compound	system	theory	remark	result
aqueous-phase scission of the silicon–oxygen bond in Si(OH)₃-OSi(OH)₃ (a molecular model for SiO₂) by H₂SO₄	explicit solvation by 3 extra waters, 1 molar etchant in preassociated form, associative channel	r2SCAN-D4/SMD//B3LYP-D4	this method missed its lab check	largest free energy barrier at 25 °C measured from the reactants or any preceding minimum 55.0 kJ mol⁻¹; log₁₀(k_TST/s⁻¹) per bond (25 °C, [preassociated etchant] = 1 M) 3.2
aqueous cleavage of the B-N bond of B(OH)2-NHBH2 (a cluster model of boron nitride) by H3PO4	with 3 extra explicit water molecules and 1 M etchant, via an associative route	LC-ωPBE-D3(BJ)/SMD//B3LYP-D4	this method missed its lab check	largest free energy barrier at 25 °C measured from the reactants or any preceding minimum 80.1 kJ mol⁻¹; log10 of the Eyring rate constant per bond (s⁻¹) at 25 °C and 1 M etchant -1.2
aqueous cleavage of the Si-As bond of SiH2(OH)-AsH2 (a cluster model of arsenic-doped silicon) by F⁻	with 3 extra explicit water molecules and 1 M etchant, via an associative route	ωB97M-V/SMD//B3LYP-D4	this method missed its lab check	largest free energy barrier at 25 °C measured from the reactants or any preceding minimum 43.2 kJ mol⁻¹; log10 of the Eyring rate constant per bond (s⁻¹) at 25 °C and 1 M etchant 5.2; dilute-limit log k at 25 °C (k = second-order Eyring rate constant per bond in M⁻¹ s⁻¹) 5.2
the aqueous cleavage of the Ge-Ge bond of GeH2(GeH3)-GeH3 (a cluster model of germanium) by NH3	3 further explicit waters, etchant at 1 mol/L, an alternative to the lowest path found, direct path with no adduct	ωB97M-V/C-PCM//B3LYP-D4	this method missed its lab check; rough, as a constrained structure stands in for a saddle; ωB97M-V's barriers for Ge and SiGe are far above those from measured etch rates	largest free energy barrier at 25 °C measured from the reactants or any preceding minimum 184.4 kJ mol⁻¹